an O vacancy near the interface of monoclinic HfO2(001) on amorphous SiO2, 0.8 Å into the monoclinic HfO2 from interface 2 by HSE06 (remark: one site in one model; shallow levels aren't counted; a lower state of another sort isn't counted) -> most stable charge state for E$_{F}$ at the valence band maximum of monoclinic HfO$_{2}$ 2 e, lowest-formation-energy charge state for E$_{F}$ at the conduction band edge of m-HfO$_{2}$ -1 e